Simulation summary

Within r2SCAN+rVV10, wurtzite GaN co-doped with Zn (4.17% of cation sites) and Ti (4.17% of cation sites) (zero stress, single Ga44Zn2Ti2N48 SQS, homogeneous polarization switching via the nonpolar h-BN-like phase) (remark: this method missed its lab check; real films switch at far lower fields) is found to have an intrinsic coercive field from the maximum slope of the switching path, forward of 37.6 MV/cm and a homogeneous-switching coercive field from the path's steepest slope, backward of 37.0 MV/cm. Within r²SCAN, the polar o-phase of Hf0.5Zr0.5O2 (Pca2_1) with Ge substituting 3.12% of the cations and 1.56% of the O sites left vacant without charge compensation (zero stress, single Zr16Hf15GeO63 SQS cell, homogeneous polarization switching with polar and spacer layers interchanged) (remark: the same calculation in r2SCAN+rVV10 missed its lab check; another path to the same state is lower; real films switch at far lower fields) is found to have an intrinsic coercive field from the maximum slope of the switching path, forward of 12.3 MV/cm and a homogeneous-switching coercive field from the path's steepest slope, backward of 11.9 MV/cm.